cubic BaCoO6SrU (space group F-43m); DFT (PBEsol) (remark: doubtful: the cell and its end members may not have kept one structure); Ba2UCoO6–Sr2UCoO6 mixing energy (Fm-3m endmembers as reference): 3.581 meV atom⁻¹